crystal, system, theory, remark, result
Sc(Me-amd)Cp2 adsorbed on Al/Sc-terminated Al3Sc(111), "Me-amd: N,N'-dimethylacetamidinate", r2SCAN+rVV10//rev-vdW-DF2, the same calculation in rev-vdW-DF2 missed its lab check, "adsorption energy (negative values indicate binding) -1.29 eV; formation energy taking Sc(s), CH₄(g), NH₃(g) and H₂(g) as the reference states 12.98 eV"
HfCl₄ adsorbed on low-cristobalite SiO₂(101) with a surface F density of 4.9 nm⁻², "undissociated, 0.61 molecules/nm²", CCSD(T)-corrected RPA+rSE//r2SCAN+rVV10, not checked against measurements, E_ads (negative for stable adsorption) -0.38 eV
"OH on fluorinated α-Al₂O₃(0001), bridging F density 15.3 × 10¹⁴ cm⁻²", "undissociated, 0.73 molecules/nm²", HSE06-D3//r2SCAN+rVV10, not checked against measurements, E_ads (negative for stable adsorption) -0.12 eV
"SiH2(NMe2)2 adsorbed on hydroxylated monoclinic ZrO2(-111), with 4.5 bridging OH per nm²", "undissociated, 0.75 molecules/nm²", HSE06-D3//r2SCAN+rVV10, not checked against measurements; a bond of the surface opens, E_ads (negative for stable adsorption) -2.20 eV
InMe3 adsorbed on amorphous Si3N4 with 4.3 NH2 and 4.3 NH per nm², "undissociated, 0.86 molecules/nm²", HSE06-D3//r2SCAN+rVV10, "not checked against measurements; one small patch, and a learned potential made the glass; the surface is metastable, as it has a lower form; at best metastable, as a reacted form is lower in r2SCAN+rVV10", E_ads (negative for stable adsorption) -1.38 eV
cod adsorbed on Ir(111), "cod: 1,5-cyclooctadiene", RPBE//rev-vdW-DF2, the same calculation in rev-vdW-DF2 missed its lab check, adsorption energy (negative values indicate binding) 0.05 eV; formation energy referenced to gas-phase CH₄ and H₂ 9.34 eV
AlCl₃ on the fluorinated rutile TiO₂(110) surface carrying 5.2 terminal and 5.2 bridging F atoms per nm², "undissociated, 0.87 molecules/nm²", HSE06-D3//r2SCAN+rVV10, "not checked against measurements; the gap nearly closes, so it's sensitive to the cell and method; depends on the slab's thickness; counts from the monomer, though the vapour can be largely dimers; the surface is metastable, as it has a lower form", E_ads (negative for stable adsorption) -1.24 eV
"AlHMe2 adsorbed on TiN(111), with a full layer of NH in the places of the next N", "undissociated, 1.08 molecules/nm²", r2SCAN+rVV10, "not checked against measurements; an idealized termination; counts from the monomer, though the vapour can be largely dimers; at best metastable, as a reacted form is lower in r2SCAN+rVV10", E_ads (negative for stable adsorption) -1.19 eV
Mo(NMe2)4 adsorbed on bare Ru(0001), "undissociated, 0.99 molecules/nm²", rev-vdW-DF2, the same calculation in r2SCAN+rVV10 missed its lab check, E_ads (negative for stable adsorption) -3.83 eV
"2,2,6,6-tetramethyl-3,5-heptanedione (enol) adsorbed on 4H-SiC(0001), with one OH on each top Si atom", "undissociated, 0.56 molecules/nm²", HSE06-D3//r2SCAN+rVV10, not checked against measurements; an idealized termination, E_ads (negative for stable adsorption) -0.72 eV
adsorbed Si₂H₆ on Si-terminated tetragonal MoSi₂(112), -, RPBE//rev-vdW-DF2, the same calculation in rev-vdW-DF2 missed its lab check, adsorption energy (negative values indicate binding) 0.21 eV; formation energy referenced to gas-phase SiH₄ and H₂ 0.33 eV
"acetylacetone (enol) adsorbed on fluorinated bixbyite In2O3(111), with 3.4 bridging F per nm²", "coverage 0.56 per nm², intact", RPBE-D3//r2SCAN+rVV10, "not checked against measurements; at best metastable, as a reacted form is lower in r2SCAN+rVV10; a bond of the surface opens", E_ads (negative for stable adsorption) -1.23 eV
Si₃H₈ on Si-terminated CoSi₂(111) with a preadsorbed CH₂CHCH₂ density of 6.3 × 10¹⁴ cm⁻², periodic surface cell of 1.12 square nanometres, optB88-vdW//rev-vdW-DF2, the same calculation in rev-vdW-DF2 missed its lab check on clean surfaces; the surface itself rearranges; the search may have missed a lower arrangement of the layer, adsorption energy (negative values indicate binding) -0.64 eV; change in E_ads with respect to the pristine surface (positive = less strongly bound) -0.01 eV
"OH adsorbed on hydroxylated monoclinic HfO2(001), with 7.6 bridging OH per nm²", "undissociated, 0.95 molecules/nm²", r2SCAN+rVV10, not checked against measurements, E_ads (negative for stable adsorption) -1.53 eV
"SiH2(NHtBu)2 adsorbed on hydroxylated bixbyite Y2O3(111), with 3.1 bridging OH per nm²", "coverage 0.52 per nm², intact", rev-vdW-DF2//r2SCAN+rVV10, not checked against measurements, E_ads (negative for stable adsorption) -1.70 eV
NH₂ adsorbed on Mo(110)-(2×1)-O with 0.5 ML O in threefold hollows, "undissociated, 0.89 molecules/nm²", rev-vdW-DF2, not checked against measurements, E_ads (negative for stable adsorption) -3.56 eV
Ti(C₆H₆)₂ on Si-terminated TiSi(210) (b < c < a setting), -, optB88-vdW//rev-vdW-DF2, the same calculation in rev-vdW-DF2 missed its lab check, adsorption energy (negative values indicate binding) -1.11 eV; formation energy E_f with respect to solid titanium and gaseous CH₄ and H₂ 11.40 eV
"atomic O adsorbed on fluorinated β-Ga2O3(010), with 2.9 terminal F and 8.7 bridging F per nm²", coverage 0.73 per nm², HSE06-D3//r2SCAN+rVV10, "not checked against measurements; the surface is metastable, as it has a lower form; a bond of the surface opens", E_ads (negative for stable adsorption) -1.32 eV; E(adsorbate/surface) − E(surface) − ½E(O₂) 1.39 eV
SiMe3Cl adsorbed on bare Ni(111), "coverage 1.20 per nm², intact", rev-vdW-DF2, the same calculation in r2SCAN+rVV10 missed its lab check, E_ads (negative for stable adsorption) -0.57 eV
CH₂CHOH adsorbed on the Pt(111) surface, -, rev-vdW-DF2, this method missed its lab check, "adsorption energy (negative values indicate binding) -1.51 eV; E_form (ref. CH₄(g), H₂O(g), H₂(g)) 1.44 eV"
H₂S on the bare Si(111) (2×2) adatom–rest-atom surface, "undissociated, 0.65 molecules/nm²", ωB97M-V//r2SCAN+rVV10, "the same calculation in r2SCAN+rVV10 missed its lab check; at best metastable, as a reacted form is lower in r2SCAN+rVV10", E_ads (negative for stable adsorption) -0.40 eV
"2,2,6,6-tetramethyl-3,5-heptanedione (enol) adsorbed on Si0.5Ge0.5(100)-(2×1), with one H on each dimer atom", "undissociated, 0.41 molecules/nm²", ωB97M-V//r2SCAN+rVV10, "not checked against measurements; one random arrangement of the alloy; at best metastable, as a reacted form is lower in r2SCAN+rVV10", E_ads (negative for stable adsorption) -0.64 eV
SiI3OC(CH3)(CHC(CH3)(O)) adsorbed on Si-terminated MnP-type RhSi(011) (axes b < a < c), -, r2SCAN+rVV10//rev-vdW-DF2, "the same calculation in rev-vdW-DF2 missed its lab check; a lower, chelated state may have been missed", "adsorption energy (negative values indicate binding) -2.78 eV; formation energy referenced to gas-phase CH₄, H₂O, SiH₄, HI and H₂ 0.71 eV"
NiCp2 adsorbed on a free monolayer of MoS2, "undissociated, 0.72 molecules/nm²", r2SCAN+rVV10, not checked against measurements, E_ads (negative for stable adsorption) -0.56 eV
"SiH2(NMe2)2 adsorbed on bare NiSi(010), in the setting Pnma, whose b is the shortest axis", "coverage 0.89 per nm², intact", rev-vdW-DF2, "not checked against measurements; may include a relaxation of the slab itself; the thin slab distorts; the surface is metastable, as it has a lower form", E_ads (negative for stable adsorption) -2.11 eV
"NMe3 adsorbed on diamond(100)-(2×1), with one H on each dimer atom", "undissociated, 0.99 molecules/nm²", r2SCAN+rVV10, not checked against measurements, E_ads (negative for stable adsorption) -0.37 eV
SiH2(NMe2)2 adsorbed on bare RuAl(110), "coverage 1.00 per nm², intact", vdW-DF2, "the same calculation in r2SCAN+rVV10 missed its lab check; at best metastable, as a reacted form is lower in r2SCAN+rVV10", E_ads (negative for stable adsorption) -0.46 eV
CH₄(ads) on CoSi(100) with Co/Si termination, -, optB88-vdW//rev-vdW-DF2, the same calculation in rev-vdW-DF2 missed its lab check, adsorption energy (negative values indicate binding) -0.24 eV
"dicobalt hexacarbonyl tert-butylacetylene adsorbed on AlN(0001), with NH2 on three in four of the top Al atoms and NH3 on the rest", "undissociated, 1.00 molecules/nm²", r2SCAN+rVV10, not checked against measurements; the slab has an unscreened polarization field, E_ads (negative for stable adsorption) -0.95 eV